Computed values

1. amorphous Ga-Zn oxide (Ga:Zn = 1:5), Zn atom (bonded to 4 O at 1.92 to 2.02 Å) (the higher in coupling of 2 such), defect-free, quenched sample 5: r2SCAN (remark: such values missed their lab check; a learned potential made the glass; the sign means little, as η is near 1) ⁶⁷Zn quadrupolar coupling constant C_Q 11.6 MHz, EFG tensor asymmetry 0.92
2. a-In–Ga–Zn–O with cation ratio In:Ga:Zn = 3:2:1, Zn atom (neighbours O at 1.91, 1.91 and 2.09 Å; H at 1.64 Å; nearest metal Zn at 3.05 Å; 1.64 Å from the defect) at interstitial H (charge -1; as H on metal; nearest metals Zn at 1.6 Å, In at 1.9 Å, In at 2.8 Å, Ga at 3.1 Å and In at 3.4 Å): r2SCAN (remark: such values missed their lab check; a learned potential made the glass; usually not the lowest form at this charge; includes a lasting rearrangement of the glass) ⁶⁷Zn quadrupolar coupling constant C_Q 22.5 MHz, EFG tensor asymmetry 0.65
3. amorphous In-Zn mixed oxide with a molar In-to-Zn ratio of 1:5, Zn atom (bonded to 4 O; 3.66 Å from the defect) at an O vacancy holding two H (charge 0; as two H on metals; the missing O was bonded to 4 Zn; nearest metals Zn at 1.9 Å, Zn at 1.9 Å, Zn at 2.3 Å, Zn at 2.4 Å and Zn at 3.1 Å): r2SCAN (remark: such values missed their lab check; a learned potential made the glass) ⁶⁷Zn quadrupolar coupling constant C_Q 15.7 MHz, EFG tensor asymmetry 0.71
4. amorphous In-Ga-Zn oxide (In:Ga:Zn = 1:1:4), Zn atom (bonded to 4 O at 1.92 to 2.17 Å), defect-free, quenched sample 5: r2SCAN (remark: such values missed their lab check; a learned potential made the glass) ⁶⁷Zn quadrupolar coupling constant C_Q 32.1 MHz, EFG tensor asymmetry 0.72
5. a-In–Ga–Zn–O with cation ratio In:Ga:Zn = 1:3:2, Zn atom (bonded to 4 O; 3.36 Å from the defect) at interstitial H (charge -1; as H on metal; nearest metals Ga at 1.8 Å, In at 1.9 Å, Ga at 3.1 Å, Ga at 3.3 Å and Ga at 3.3 Å): HSE06 on r2SCAN geometries (remark: such values missed their lab check; a learned potential made the glass; usually not the lowest form at this charge; includes a lasting rearrangement of the glass) ⁶⁷Zn quadrupolar coupling constant C_Q 33.1 MHz
6. a-In–Ga–Zn–O with cation ratio In:Ga:Zn = 1:1:2, Zn atom (bonded to 4 O; 2.72 Å from the defect) at interstitial H (charge +1; as a hydroxyl; nearest metals Ga at 2.5 Å, In at 2.7 Å, Zn at 2.7 Å, Zn at 2.7 Å and Zn at 2.9 Å): r2SCAN (remark: such values missed their lab check; a learned potential made the glass) ⁶⁷Zn quadrupolar coupling constant C_Q 10.3 MHz, EFG tensor asymmetry 0.56
7. amorphous Ga-Zn oxide (Ga:Zn = 1:1), Zn atom (bonded to 3 O; to 4 O without the defect; 2.33 Å from the defect) at an O vacancy holding one H (charge -1; as H on metal; the missing O was bonded to 1 Ga and 2 Zn; nearest metals Ga at 1.7 Å, Zn at 2.0 Å, Zn at 2.3 Å, Zn at 2.8 Å and Ga at 3.6 Å): LAK on r2SCAN geometries (remark: such values missed their lab check; a learned potential made the glass; it may ionize in a larger cell; metals trap two of the electrons) ⁶⁷Zn quadrupolar coupling constant C_Q 45.6 MHz
8. amorphous Ga-Zn oxide (Ga:Zn = 1:2), Zn atom (bonded to 4 O; 3.84 Å from the defect) (the lower in coupling of 2 such) at an O vacancy (charge 0; the missing O was bonded to 4 Zn; nearest metals Zn at 1.5 Å, Zn at 1.6 Å, Zn at 1.9 Å, Zn at 2.2 Å and Zn at 3.1 Å): LAK on r2SCAN geometries (remark: such values missed their lab check; a learned potential made the glass) ⁶⁷Zn quadrupolar coupling constant C_Q 24.6 MHz
9. amorphous In-Zn mixed oxide with a molar In-to-Zn ratio of 1:1, Zn atom (bonded to 4 O; 3.65 Å from the defect) (the lower in coupling of 2 such) at an O vacancy (charge 0; the missing O was bonded to 1 In and 2 Zn; nearest metals Zn at 1.4 Å, Zn at 1.7 Å, In at 1.9 Å, Zn at 3.4 Å and Zn at 3.5 Å): r2SCAN (remark: such values missed their lab check; a learned potential made the glass) ⁶⁷Zn quadrupolar coupling constant C_Q -14.2 MHz, EFG tensor asymmetry 0.32
10. amorphous In-Zn mixed oxide with a molar In-to-Zn ratio of 1:2, Zn atom (bonded to 4 O; 3.64 Å from the defect) at interstitial H (charge -1; as a hydroxyl; nearest metals Zn at 2.2 Å, Zn at 2.2 Å, Zn at 2.6 Å, In at 2.7 Å and In at 2.9 Å): LAK on r2SCAN geometries (remark: such values missed their lab check; a learned potential made the glass; it may ionize in a larger cell; metals trap two of the electrons, and in HSE06 such forms are almost never as stable as charge +1) ⁶⁷Zn quadrupolar coupling constant C_Q 16.0 MHz
11. amorphous InGaZnO4, Zn atom (bonded to 4 O; 2.34 Å from the defect) at an O vacancy with one H 2.3 Å away (charge -1; as H on metal; the missing O was bonded to 1 In and 2 Ga; the metals nearest to the vacant site are Ga at 1.5 Å, Zn at 1.6 Å, Zn at 2.3 Å, Ga at 2.5 Å and Ga at 3.0 Å): LAK on r2SCAN geometries (remark: such values missed their lab check; a learned potential made the glass; metals trap two of the electrons, and in HSE06 such forms are almost never as stable as charge +1; the sign means little, as η is near 1) ⁶⁷Zn quadrupolar coupling constant C_Q 30.5 MHz
12. amorphous In-Ga-Zn oxide (In:Ga:Zn = 2:1:3), Zn atom (neighbours O at 1.93, 2.02 and 2.05 Å; H at 1.59 Å; nearest metal In at 2.82 Å; 1.59 Å from the defect) at an O vacancy holding two H (charge 0; as two H on metals; the missing O was bonded to 1 Ga and 3 Zn; nearest metals Zn at 1.9 Å, Zn at 2.0 Å, Zn at 2.5 Å, Ga at 3.2 Å and Zn at 3.3 Å): LAK on r2SCAN geometries (remark: such values missed their lab check; a learned potential made the glass) ⁶⁷Zn quadrupolar coupling constant C_Q -27.6 MHz, EFG tensor asymmetry 0.18
13. a-In–Ga–Zn–O with cation ratio In:Ga:Zn = 2:3:1, Zn atom (bonded to 4 O at 1.96 to 2.02 Å), no defects, quench #3: HSE06 on r2SCAN geometries (remark: such values missed their lab check; a learned potential made the glass) ⁶⁷Zn quadrupolar coupling constant C_Q 19.9 MHz
14. amorphous In-Zn mixed oxide with a molar In-to-Zn ratio of 1:3, Zn atom (bonded to 4 O; 3.92 Å from the defect) at an O vacancy with one H 3.2 Å away (charge -1; as H on metal; the missing O was bonded to 4 Zn; the metals nearest to the vacant site are Zn at 1.5 Å, Zn at 1.6 Å, Zn at 2.0 Å, Zn at 2.7 Å and Zn at 3.2 Å): HSE06 on r2SCAN geometries (remark: such values missed their lab check; a learned potential made the glass; it may ionize in a larger cell; metals trap two of the electrons, and in HSE06 such forms are almost never as stable as charge +1) ⁶⁷Zn quadrupolar coupling constant C_Q 19.4 MHz
15. a-In–Ga–Zn–O with cation ratio In:Ga:Zn = 1:2:1, Zn atom (bonded to 4 O; 2.10 Å from the defect) at an O vacancy with one H 3.3 Å away (charge -1; as H on metal; the missing O was bonded to 2 Ga and 1 Zn; the metals nearest to the vacant site are In at 1.5 Å, Ga at 1.8 Å, Zn at 2.1 Å, In at 3.2 Å and Ga at 3.3 Å): HSE06 on r2SCAN geometries (remark: such values missed their lab check; a learned potential made the glass; metals trap two of the electrons, and in HSE06 such forms are almost never as stable as charge +1) ⁶⁷Zn quadrupolar coupling constant C_Q -35.8 MHz
16. a-In–Ga–Zn–O with cation ratio In:Ga:Zn = 1:4:1, Zn atom (bonded to 4 O; 2.41 Å from the defect) at interstitial H (charge +1; as a hydroxyl; nearest metals Ga at 2.2 Å, Zn at 2.4 Å, Ga at 2.7 Å, In at 2.8 Å and In at 2.9 Å): HSE06 on r2SCAN geometries (remark: such values missed their lab check; a learned potential made the glass) ⁶⁷Zn quadrupolar coupling constant C_Q -20.4 MHz